DFT results

A 2D form of Mo3S4Se2 (Cm) (1-layer) was studied in LDA (remark: doubtful: it includes the strain energy of another functional's geometry), where its E_form equals -0.90 eV/atom.
Within LDA, a 2D form of WSSe (R3m) (1-layer) is found to have an E_form of -0.78 eV/atom.
thiospinel ZnCo2S4 was studied in PBE, where its E_form equals -0.51 eV/atom.
Within PET-OMAD-S (machine-learned potential), MgPb4SnSe6 (P2/m) is found to have an E_form of -0.62 eV/atom.
Within PET-MAD-S 1.6+D3(BJ) (machine-learned potential), SiSeS (Ima2) is found to have an E_form of -0.66 eV/atom.
Within PBE, a 2D form of SnGeS2Te2 is found to have an E_form of -0.11 eV/atom.
Within MACE-MPA-0 (machine-learned potential), Zr2SnPtS8 (C2/m) (remark: doubtful: it includes the strain energy of another functional's geometry) is found to have an E_form of -0.85 eV/atom.
Within PET-OMAD-S (machine-learned potential), InAlP2 (R3m) is found to have an E_form of -0.36 eV/atom.
Experimentally, MgTe (P63mc) has a formation enthalpy of -209.3 kJ/mol (wurtzite, 298 K). wurtzite MgTe (P63mc) was studied in PBE, where its E_form equals -0.88 eV/atom.
IrPtAl3 (P3m1) was studied in LDA (remark: doubtful: it includes the strain energy of another functional's geometry), where its E_form equals -0.89 eV/atom.
MgCdZn6O8 (Cm) was studied in LDA (remark: doubtful: it includes the strain energy of another functional's geometry), where its E_form equals -1.69 eV/atom.
Within PBEsol, Ta2VCo6Ni3 (R3m) is found to have an E_form of -0.29 eV/atom.
Within SevenNet-l3i5 (machine-learned potential), Li2SbAsO6 (R3) is found to have an E_form of -1.62 eV/atom.
BaSrHfTiO6 (P4/nmm) was studied in MACE-MPA-0 (machine-learned potential), where its E_form equals -3.38 eV/atom.
Si3C2Ge (C2) was studied in PBE (remark: doubtful: it includes the strain energy of another functional's geometry), where its E_form equals 0.12 eV/atom.
Within vdW-DF2, TiWSi4 (F222) (remark: doubtful: it includes the strain energy of another functional's geometry) is found to have an E_form of 0.02 eV/atom.
Within PBE+D3(BJ), Mo3S4SeTe (Cm) is found to have an E_form of -0.83 eV/atom.
A 2D form of TiPtSe3Te (Cm) (1-layer) was studied in PET-OMAD-S (machine-learned potential) (remark: doubtful: it includes the strain energy of another functional's geometry), where its E_form equals -0.68 eV/atom.
Within PBE, Hf2ZrCN2 (Imm2) (remark: doubtful: it includes the strain energy of another functional's geometry) is found to have an E_form of -1.60 eV/atom.
K2AgBi (Cmcm) was studied in PBE, where its E_form equals -0.34 eV/atom.
ordered Si0.5Ge0.5 (Ama2) was studied in PET-MAD-S 1.6 (machine-learned potential), where its E_form equals 0.00 eV/atom.
Within MACE-MPA-0 (machine-learned potential), InGaSc2O6 (R3) is found to have an E_form of -2.74 eV/atom.
Within LDA+SOC, a 2D form of ordered BiBr0.5I2.5 (Cm) (1-layer) (remark: doubtful: it includes the strain energy of another functional's geometry) is found to have an E_form of -0.74 eV/atom.
Within LDA, CoNiTe4 (P-3m1) (remark: doubtful: it includes the strain energy of another functional's geometry) is found to have an E_form of -0.25 eV/atom.